Calculated properties

AgBSe2 (I-42d) | M08-HX | calculated smallest direct gap: 4.678 eV
BaSrNH (P63mc) | DFT-HSE06 | calculated smallest direct gap: 2.577 eV | median energy of the optical transitions: 5.230 eV
AuPF6 (Fm-3m), using the AuAsF6 cell parameters | DFT (LDA) | calculated smallest direct gap: 1.306 eV
Li2AlH5 (P4/mmm) | mBEEF | calculated smallest direct gap: 3.001 eV
Ba4Mg4AsP3O2 (Amm2) | HSEsol | calculated smallest direct gap: 0.992 eV
pentaerythritol (C5H12O4), P = 8 GPa | DSH | calculated smallest direct gap: 9.506 eV
Ag2PbMo2O8 (R-3m) | revTPSS | calculated smallest direct gap: 2.629 eV
K3AlF6 (potassium hexafluoroaluminate) (Fm-3m), (001) plane strained biaxially by +2%, remaining dimensions unchanged | HSEsol | calculated smallest direct gap: 8.213 eV
Mg2HgZnTe4 (Cm) | DFT-HSE06 | calculated smallest direct gap: 1.752 eV | hole mass (harmonic mean over directions): 0.383 m_e
C7H10O5 (P1) | r2SCAN+rVV10 | calculated smallest direct gap: 5.337 eV
GaScO3 (R3m), using the GaAlO3 cell parameters | DFT-HSE06 | calculated smallest direct gap: 4.950 eV
AuGaSe2 (Ibam) | sX-LDA | calculated smallest direct gap: 1.369 eV
4H-GeC (P63mc), -1.5% uniaxial strain along [0001] | DFT-r2SCAN | calculated smallest direct gap: 3.360 eV
Zn7PbSe7Te (P3m1) | OFR2 | calculated smallest direct gap: 0.871 eV
C6H6N2O4S (Cc), under +2.25% shear between [001] and [010] | LMBJ | calculated smallest direct gap: 3.410 eV
BClBrI (P21/m) | DFT (LDA) | calculated smallest direct gap: 3.403 eV
Li2NbVSe4 (P-6m2) | DFT-HSE06 | calculated smallest direct gap: 0.645 eV | hole mass (harmonic mean over directions): 0.903 m_e
Bi2WO6 (C2/m), -3% biaxial strain in the (100) plane, other dimensions held | vdW-DF-C09 | calculated smallest direct gap: 2.080 eV
ScGaAlN3 (P3m1), under +3.6% shear between [0001] and [11-20] | DFT-HSE06 | calculated smallest direct gap: 3.136 eV
Au3NbS3Se (R3m), using the Ag3NbS3Se cell parameters | DFT-HSE06 | calculated smallest direct gap: 2.200 eV | hole mass (harmonic mean over directions): 0.526 m_e
Xe (xenon) (Im-3m) | HSE06+D3 | calculated smallest direct gap: 7.379 eV | energy relative to the fcc structure: 4.68 meV/atom [measured: Xe (solid, Fm-3m): band gap 9.3 eV (55 K)]
zinc-blende beryllium sulfide (F-43m), (111) plane strained biaxially by +1.5% | DFT-HSE06 | calculated smallest direct gap: 6.633 eV | hole mass (harmonic mean over directions): 0.461 m_e | energy relative to the unstrained cell: 4.595 meV/atom | mean in-plane stress, positive in tension: 3.404 GPa
Cd2GaBiO6 (R3) | GW (G0W0@r2SCAN) | calculated smallest direct gap: 1.290 eV
TiS2 (titanium disulfide) (R-3m) | r2SCAN+rVV10+SOC | calculated smallest direct gap: 0.591 eV
Mg7Se5Te2 (R3m), uniaxially strained by +2% along [11-20] | SCAN | calculated smallest direct gap: 2.091 eV
W2SO5 (P4mm), under +1.2% shear between [001] and [110] | DFT (LDA) | calculated smallest direct gap: 0.420 eV
Li4CdN2 (C2/m), (0001) plane strained biaxially by +2.4% | PBE0-1/3 | calculated smallest direct gap: 3.807 eV | median energy of the optical transitions: 6.598 eV
LiNbRuSi (F-43m) | DFT-HSE06 | calculated smallest direct gap: 2.043 eV | hole mass (harmonic mean over directions): 0.529 m_e
Li4YSc3Te8 (C2/m) | MS1 | calculated smallest direct gap: 0.930 eV
Cs2SiF6 (cesium hexafluorosilicate) (Fm-3m) | evGW@r2SCAN | calculated smallest direct gap: 12.36 eV
AlNbO4 (aluminum niobate) (P21212), (100) plane strained biaxially by -1% | DFT-HSE06 | calculated smallest direct gap: 4.099 eV
cyclododecasulfur (sulfur), (010) plane strained biaxially by +2.4% | evGW0@r2SCAN | calculated smallest direct gap: 4.092 eV